Simulation summary

According to DFT-PBEsol, Nb₂Pd (Fmmm) has a magnetization M of 0.0 μB per atom.
At the DFT (r2SCAN) level, BaMgPt₂ (I4/mcm) shows a magnetization M of 0.0 μB per atom.
According to r2SCAN+rVV10, MgCd2Sb2 (P-3m1) has a magnetization M of 0.0 μB per atom.
According to r2SCAN+D3, BaOsN (P4/mmm) (remark: the magnetic order is undecided) has a magnetization M of 0.0 μB per atom.
At the DFT (r2SCAN) level, Rb₃F₅ (P4/mmm) shows a magnetization M of 0.0 μB per atom.
According to DFT (r2SCAN), CuAl2-type Ta₂Ni (I4/mcm) has a magnetization M of 0.0 μB per atom.
At the r2SCAN+rVV10 level, CsPdBr₃ (Fmmm) shows a magnetization M of 0.0 μB per atom.
At the DFT (r2SCAN) level, BeZr₃N₄ (R3m) shows a magnetization M of 0.0 μB per atom.